{"formula": "CaLaMnSnO6", "sg": "P1", "xc": "r²SCAN+U", "volume [Å³ per atom]": 12.5}